Calculated properties

Crystal; System; Method; Remark; Result
interfacial Ag at coincident Cu(111)/Mo(110); area per solute 1.11 nm², surface cell ratio 10:8, relative rotation 5.3°, residual Mo strain 0.3% / -1.7%; r2SCAN meta-GGA; "not checked against measurements; an idealized interface, with no sites tried inside the Mo; the conductor would break within itself first"; surface segregation energy E_seg^surf relative to substitution in bulk Cu, solute on the Cu fracture surface (negative if bound) -0.60 eV
Zr at the Σ7 (111) twist grain boundary in fcc Cu; one solute atom per 1.16 nm²; r2SCAN meta-GGA; not checked against measurements; solute energy at the most stable free-surface site on either side of the fracture, relative to substitutional solution in bulk Cu (negative = segregates) -0.38 eV
interfacial Zn at coincident Cu(111)/3C-SiC(-1-1-1) (C-terminated); solute coverage 1 atom per 0.72 nm², 13:9 coincidence cell, 13.9° rotation, SiC strained -1.4% and -1.4%; r2SCAN meta-GGA; "not checked against measurements; an idealized interface, with no sites tried inside the SiC; includes a transfer of charge that parted faces wouldn't have"; free-surface segregation energy of a solute from a substitutional site in bulk Cu to the SiC fracture surface (negative if bound) -0.44 eV
Zn at the coincidence interface of Cu(111) with N-terminated wurtzite AlN(000-1); one solute atom per 0.72 nm², matched at 13:9 surface cells, rotated by 13.9°, AlN strained by -2.2% and -2.2%; r2SCAN meta-GGA; "not checked against measurements; an idealized interface, with no sites tried inside the AlN; the cell's two interfaces act on each other across the thin layer; the conductor would break within itself first; the fracture surfaces are metastable; includes a transfer of charge that parted faces wouldn't have"; free-surface segregation energy of a solute from a substitutional site in bulk Cu to the AlN fracture surface (negative if bound) -1.96 eV
V at the coincidence interface of Cu(111) with Ta-terminated WC-type TaN(0001); one solute atom per 0.66 nm², matched at 4:3 surface cells, rotated by 30°, TaN strained by -0.6% and -0.6%; r2SCAN meta-GGA; "not checked against measurements; an idealized interface, with no sites tried inside the TaN; the host has moments that may be an artifact; the conductor would break within itself first"; surface segregation energy E_seg^surf relative to substitution in bulk Cu, solute on the Cu fracture surface (negative if bound) -0.01 eV